With HSE06, we obtain for a neutral germanium vacancy defect (site 1 of 4) in Sn$_3$Ge$_4$S$_3$Te$_4$ [Cm] (supercell size: 42 atoms) a calculated largest E$_g$ near the Fermi energy of 0.286 eV and a calculated energy of the lowest unoccupied state relative to the highest occupied state of 0.000 eV.
Calculations on AlCuSTe [Cc] with DD-RSH-CAM yield a calculated largest E$_g$ near the Fermi energy of 2.928 eV and a calculated energy of the lowest unoccupied state relative to the highest occupied state of 2.928 eV.
Calculations on a neutral native phosphorus interstitial in lead borophosphate (PbBPO$_5$) [P3$_1$21] (supercell size: 24 atoms) with DD-r²SCANH yield a calculated largest E$_g$ near the Fermi energy of 3.782 eV, a calculated energy of the lowest unoccupied state relative to the highest occupied state of 3.782 eV, a M$_{tot}$ per cell of 1 Bohr magnetons and a maximum spin magnetic moment on a single atom of 0.295 Bohr magnetons.
Calculations on sodium on the aluminum site (site 1 of 2) in monocalcium aluminate (CaAl$_2$O$_4$) [P2$_1$/m] (1/8 substitution) with r²SCAN+rVV10 yield a calculated largest E$_g$ near the Fermi energy of 4.889 eV and a calculated energy of the lowest unoccupied state relative to the highest occupied state of 0.000 eV.
With revM06, we obtain for Al7P4As3 [P1] a calculated largest E$_g$ near the Fermi energy of 3.485 eV and a calculated energy of the lowest unoccupied state relative to the highest occupied state of 3.485 eV.
With HSE06, we obtain for a neutral interstitial copper atom in PbIn$_2$Br$_6$ [R3] (supercell size: 36 atoms) a calculated largest E$_g$ near the Fermi energy of 1.392 eV, a calculated energy of the lowest unoccupied state relative to the highest occupied state of 0.844 eV, a M$_{tot}$ per cell of 1 Bohr magnetons and a maximum spin magnetic moment on a single atom of 0.369 Bohr magnetons.
With sX-LDA, we obtain for PbPoMnO6 [P312] a calculated largest E$_g$ near the Fermi energy of 0.575 eV, a calculated energy of the lowest unoccupied state relative to the highest occupied state of 0.575 eV and a maximum spin magnetic moment on a single atom of 3.674 Bohr magnetons.
With PBE0, we obtain for Ga$_5$AlIn$_2$As$_6$Sb$_2$ [P3m1] (far configuration) a calculated largest E$_g$ near the Fermi energy of 0.883 eV and a calculated energy of the lowest unoccupied state relative to the highest occupied state of 0.883 eV.
Calculations on gallium on the mercury site in ordered Mg$_{0.75}$Hg$_{0.25}$Se [P$\bar{4}$3m] (1/4 substitution) with r2SCAN yield a calculated largest E$_g$ near the Fermi energy of 1.739 eV and a calculated energy of the lowest unoccupied state relative to the highest occupied state of 0.000 eV.
Calculations on a neutral B-on-P antisite (site 1 of 7) in Ga4Al2BP7 [R3m] (56-atom cell) with LDA yield a calculated largest E$_g$ near the Fermi energy of 0.422 eV and a calculated energy of the lowest unoccupied state relative to the highest occupied state of 0.000 eV.
Calculations on a neutral H interstitial in In3Al4As7 [Cm] (42-atom cell) with r²SCAN+rVV10 yield a calculated largest E$_g$ near the Fermi energy of 1.226 eV and a calculated energy of the lowest unoccupied state relative to the highest occupied state of 0.000 eV.
With HSE06, we obtain for Rb2AgCoCl6 [Fm-3m] a calculated largest E$_g$ near the Fermi energy of 2.174 eV and a calculated energy of the lowest unoccupied state relative to the highest occupied state of 2.174 eV.